{"compound": "Co2Be", "space_group": "No. 139", "method": "DFT (r2SCAN)", "G [GPa]": 94, "tensile modulus [GPa]": 243}
{"compound": "Mg3O2", "space_group": "P-3m1", "method": "DFT (r2SCAN)", "ΔEf [eV/atom]": -2.34}
{"compound": "Zr3Ti2Mn3", "space_group": "No. 193", "method": "DFT (r2SCAN)", "crystal density [g/cm³]": 6.01, "formation energy ΔEcp relative to the most competing phases [meV atom⁻¹]": 44, "E_coh per atom [eV/atom]": 4.57, "electronic DOS g(EF) [per eV per atom]": 1.06}
{"compound": "AgZn2GaS4", "space_group": "Pmn21", "method": "the Wannier-Mott model (on r2SCAN's masses and permittivity)", "remark": "by the Wannier-Mott model", "computed excitonic binding energy entering the optical bandgap [eV]": 0.06}
{"compound": "DyMo2Fe10(130) surface", "space_group": "No. 71", "method": "DFT (r2SCAN)", "surface energy [J/m²]": 2.38}
{"compound": "SrCeMnCrO6", "space_group": "No. 7", "method": "r2SCAN+U", "computed minimum direct energy gap [eV]": 0.87}
{"compound": "NiFe2O4 (diiron nickel tetraoxide)", "space_group": "No. 51", "system": "(010) face", "method": "r2SCAN+U", "remark": "may be polar", "surface energy [J/m²]": 1.78}
{"compound": "K2V2S5", "space_group": "C2/c", "method": "r2SCAN+rVV10", "crystal density [g/cm³]": 2.78, "formation energy ΔEcp relative to the most competing phases [meV atom⁻¹]": 73, "E_coh per atom [eV/atom]": 4.23, "electronic DOS g(EF) [per eV per atom]": 0.18}
{"compound": "CoPd7Se8", "space_group": "No. 81", "method": "DFT (r2SCAN)", "G [GPa]": 25, "tensile modulus [GPa]": 69}
{"compound": "Zn3NiS5", "space_group": "No. 36", "method": "r2SCAN+rVV10", "crystal density [g/cm³]": 4.24, "formation energy ΔEcp relative to the most competing phases [meV atom⁻¹]": 95, "E_coh per atom [eV/atom]": 3.52}
{"compound": "Zn2Sc2O5", "space_group": "No. 29", "method": "DFT (r2SCAN)", "ΔEf [eV/atom]": -2.82}
{"compound": "Sc5C3As", "space_group": "Pnnm", "method": "DFT (r2SCAN)", "ΔEf [eV/atom]": -0.84}
{"compound": "LaF3 (lanthanum(III) fluoride)", "space_group": "No. 176", "method": "DFT (r2SCAN)", "net spin moment [μB per atom]": 0.00}
{"compound": "Bi3NiO6", "space_group": "P1", "method": "r2SCAN+U+rVV10", "remark": "the magnetic order is undecided", "net spin moment [μB per atom]": 0.07}
{"compound": "Mg2FeRuO6", "space_group": "No. 146", "method": "r2SCAN+U", "crystal density [g/cm³]": 4.89, "formation energy ΔEcp relative to the most competing phases [meV atom⁻¹]": 6}
{"compound": "Co3Tl4In3", "space_group": "No. 229", "method": "DFT (r2SCAN)", "crystal density [g/cm³]": 10.35, "E_coh per atom [eV/atom]": 2.74, "electronic DOS g(EF) [per eV per atom]": 0.361}
{"compound": "ScAlZrO5", "space_group": "No. 2", "system": "spin-restricted", "method": "r2SCAN+U", "computed minimum direct energy gap [eV]": 4.28}
{"compound": "MnFe3B2", "space_group": "No. 43", "method": "DFT (r2SCAN)", "largest atomic magnetic moment [Bohr magnetons]": 2.63, "magnetization [T]": 2.02, "absolute value of the spin polarization at EF [%]": 16, "energy of the lowest non-ferromagnetic order relative to the ferromagnetic state [meV per magnetic atom]": 144}
{"compound": "Co2Sb2O5", "space_group": "No. 14", "method": "r2SCAN+U+rVV10", "computed minimum direct energy gap [eV]": 2.20}
{"compound": "Cr3WN4", "space_group": "No. 187", "method": "DFT (r2SCAN)", "crystal density [g/cm³]": 9.12, "formation energy ΔEcp relative to the most competing phases [meV atom⁻¹]": 315, "E_coh per atom [eV/atom]": 5.15, "electronic DOS g(EF) [per eV per atom]": 0.47}
{"compound": "BNO4(201) surface", "space_group": "No. 4", "method": "r2SCAN+rVV10", "surface energy [J/m²]": 0.12}
{"compound": "Ba2Fe3RuGe4", "space_group": "No. 5", "system": "double counting: fixed, bands: r2scan, kelvin: 600", "method": "r2SCAN+DMFT at 600 K with a fixed double counting", "magnetic-ion contribution to the states at the poorer edge of the DMFT gap (0 if there is no gap or a wide band sets it) [%]": 0.00}
{"compound": "Fe3(PO4)(OH)6·3H2O", "space_group": "No. 12", "method": "r2SCAN+U+rVV10", "bulk elastic modulus [GPa]": 69}
{"compound": "TiCrIr2", "space_group": "No. 139", "method": "DFT (PBEsol)", "net spin moment [μB per atom]": 0.00}
{"compound": "Ti3Nb2Mn6Sn", "space_group": "No. 164", "system": "double counting: fixed, bands: r2scan, kelvin: 600", "method": "r2SCAN+DMFT at 600 K with a fixed double counting", "magnetic-ion contribution to the states at the poorer edge of the DMFT gap (0 if there is no gap or a wide band sets it) [%]": 0.00}
{"compound": "BiCu(CO3)2", "space_group": "P21", "method": "r2SCAN+rVV10", "net spin moment [μB per atom]": 0.00}
{"compound": "Sr2MgP2", "space_group": "No. 36", "method": "r2SCAN+rVV10", "crystal density [g/cm³]": 3.26, "formation energy ΔEcp relative to the most competing phases [meV atom⁻¹]": -26, "E_coh per atom [eV/atom]": 3.80}
{"compound": "SrZn2O(TeO3)2", "space_group": "R32", "method": "hybrid DFT (HSE06)", "computed band-gap energy [eV]": 3.81}
{"compound": "SnWO3", "space_group": "No. 148", "method": "r2SCAN+rVV10", "volume [Å3/atom]": 14.6}
{"compound": "YVI5", "space_group": "C2/m", "method": "r2SCAN+U+rVV10", "volume [Å3/atom]": 37.8}
{"compound": "KSbF6 (potassium antimony hexafluoride)", "space_group": "No. 225", "method": "DFT (r2SCAN)", "G [GPa]": 5, "tensile modulus [GPa]": 14}
{"compound": "CaZr(BO3)2 (calcium zirconium borate)", "space_group": "No. 148", "method": "DFT (r2SCAN)", "computed minimum direct energy gap [eV]": 5.04}